Calculated properties

1. MgRhF6 in R-3, neutral rhodium-site vacancy (V_{Rh}), Rh-rich: DFT (r2SCAN) (remark: ends as Mg on Rh's site beside a vacancy of Mg) defect formation enthalpy ΔH_f 8.0 eV
2. Hf2N2Se in P63/mmc, interstitial H: DD-RSH-CAM (+1/−1) CTL above the VBM 1.11 eV, (+1/−1) CTL below the CBM 0.44 eV